Simulation summary

interstitial H in amorphous In-W-O with an In/W atomic ratio of 14/1, charge +1, as a hydroxyl whose O is bonded to In at 2.13 Å, In at 2.20 Å, with the next O 1.96 Å from H; DFT-r2SCAN (remark: a learned potential made the glass; this method's wavenumbers just missed their lab check); harmonic O–H stretch wavenumber 3484 1/cm; d_O-H 0.979 Å; Bader charge of the hydrogen atom 0.59 e
interstitial H in amorphous Sn-Zn-O with an Sn/Zn atomic ratio of 1/2, charge +1, as a hydroxyl whose O is bonded to Zn at 2.04 Å, Sn at 2.16 Å, Sn at 2.26 Å, with the next O 2.05 Å from H; DFT-r2SCAN (remark: a learned potential made the glass; this method's wavenumbers just missed their lab check); harmonic O–H stretch wavenumber 3536 1/cm; d_O-H 0.979 Å; Bader charge of the hydrogen atom 0.62 e